{"compound": "F-43m 3C-SiC with As impurities filling 6.25% of the C sites (N_As = 3.0×10²¹ cm⁻³)", "system": "non-SOC calculation, ordered array of neutral impurities, host at its undoped r2SCAN lattice constants", "method": "r2SCAN", "remark": "the same calculation in HSE06 missed its lab check", "optical effective mass (undoped host with as many electrons in rigid bands) [m_e]": 0.413, "unscreened plasma energy (undoped host with as many electrons in rigid bands) [eV]": 3.18}
{"compound": "the aqueous cleavage of the Si-O bond of Si(OSi(OH)3)F2-OSi(OH)3 (a cluster model of SiO2) by H3PO4", "system": "3 further explicit waters, etchant at 1 mol/L, associative path", "method": "ωB97M-V/SMD//B3LYP-D4", "remark": "this method missed its lab check; the change with temperature is unreliable", "Gibbs energy barrier at 80 °C (largest rise from the reactants or any minimum reached first) [kJ/mol]": 64.1, "log10 of the Eyring rate per bond in s⁻¹ (80 °C, 1 mol/L of etchant)": 3.4, "Gibbs energy barrier at 160 °C (largest rise from the reactants or any minimum reached first) [kJ/mol]": 82.6, "log10 of the Eyring rate per bond in s⁻¹ (160 °C, 1 mol/L of etchant)": 3.0}
{"compound": "(0001)-oriented α-Al2O3 with a hydroxylated surface, 15.3 bridge-bonded OH per nm²", "system": "reaction O-H* + BCl3 → O-BCl2* + HCl (first ligand exchange), 1.37 nm² supercell", "method": "transition-state theory on RPBE//r²SCAN+rVV10", "remark": "r2SCAN+rVV10 missed its lab check on barriers; the products lie above the transition state", "log10 of the rate constant of crossing the barrier in s⁻¹ (from the adsorbed state, 100 °C)": 9.0, "log10 of the rate constant of crossing the barrier in s⁻¹ (from the adsorbed state, 200 °C)": 9.8, "log10 of the rate constant of crossing the barrier in s⁻¹ (from the adsorbed state, 300 °C)": 10.3, "log10 of the rate constant of crossing the barrier in s⁻¹ (from the adsorbed state, 400 °C)": 10.7}
{"compound": "amorphous SiO2 bearing 4.1 fluorine atoms per square nanometer", "system": "reaction F* + RuO4 → RuO4F* (bound by one of its O in the place of that F), surface cell area 1.45 nm²", "method": "r²SCAN+rVV10", "remark": "this method missed its lab check on barriers; one patch of a glass that a learned potential made; the saddle may be that of another motion; the slab has a lower form", "activation barrier (from the adsorbed state) [eV]": 1.51, "transition-state energy (relative to the separated reactants) [eV]": 0.99}